Computed values

amorphous SiO2 with 4.1 OH per nm², reaction [C11H19O2]* + Ru(tmm)(CO)3 → [C11H19O2]Ru(tmm)(CO)2* + CO (Ru(tmm)(CO)3 = tricarbonyl(trimethylenemethane)ruthenium) at a full inhibitor layer of 2,2,6,6-tetramethyl-3,5-heptanedione (enol) (bound by Hthd + OH* → C11H19O2* + H2O; 1.4 per nm²), 1.45 nm² cell | optB88-vdW//r²SCAN+rVV10 (remark: not checked against measurements; an unconfirmed saddle; one patch of a glass that a learned potential made; the reference layer relaxed to a lower form; the slab has a lower form) | ETS − E(separated reactants) 1.66 eV | activation energy Ea referenced to the adsorbed state 2.41 eV